DFT results

crystal  space group  system  functional  electron work function [eV]
Si2Te3  -  nanosheet  TASK  4.40
TiNiGeSi  Pmn21  (100) surface, 3.8 Å film  DFT-PBEsol  4.59